formula & space group & functional & result \\
\hline
Y$_{6}$Se$_{3}$S$_{2}$ & C2/m, #12 & DFT-r2SCAN & 4d-projected local density of states at the Fermi level per eV per yttrium atom 0.68; 4p-projected local density of states at the Fermi level per eV per selenium atom 0.066; 3p-projected local density of states at the Fermi level per eV per sulfur atom 0.065 \\
CaAgRuF6 & P42nm & DFT-r2SCAN & total magnetic moment per atom 0.11 μB/atom \\
C$_{12}$H$_{17}$ClFNO & P2$_{1}$, #4 & DFT-HSE06 & calculated minimum direct energy gap 5.20 eV; calculated E$_{gap}$ with SO coupling 5.20 eV \\
V$_{2}$RhPt$_{8}$ & C2/m, #12 & DFT-r2SCAN & volume per atom 14.8 Å³ per atom \\